Computed values

When a near-interface V_Si in the pseudomorphic Si/Si$_{0.75}$Ge$_{0.25}$(001) heterostructure (7.6 Å into Si$_{0.75}$Ge$_{0.25}$ from interface no. 1, site having 1 Ge and 3 Si atoms as bonding partners) is calculated with HSE06 (remark: one site in one model; this method missed its lab check), the isotropic Si-29 hyperfine coupling of the atom with the most spin (charge state +1) is -270.9 MHz. We ran HSE06 on an O vacancy with added 2 H near the interface of SiO2 on Si(001) (model 3) (1.8 Å into the amorphous SiO2 from interface 1) (remark: one site in one model; the passivant doesn't stay bonded at the defect; this method missed its lab check) and found that its isotropic Si-29 hyperfine coupling of the atom with the most spin (charge state +1) is -74.1 MHz. When interstitial H near the interface of Si2N2O on Si(001) (1.3 Å into the Si from interface 2, bonded to 2 Si at charge +1, bonded to 1 Si at charge -1) is calculated with HSE06 (remark: one site in one model; this method missed its lab check), the isotropic Si-29 hyperfine coupling of the atom with the most spin (charge state 0) is -279.1 MHz. When boron interstitial close to the SiO$_{2}$/Si$_{3}$N$_{4}$ interface (1.1 Å into the amorphous Si3N4 from interface 2, bonded to 1 N + 2 O at charge +3, bonded to 1 N + 1 O + 1 Si at charge -1) is calculated with HSE06 (remark: one site in one model; its rebonding leaves an atom further out short of a bond; the defect moves or rebonds away from this site; this method missed its lab check), the isotropic Si-29 hyperfine coupling of the atom with the most spin (charge state +2) is -869.3 MHz.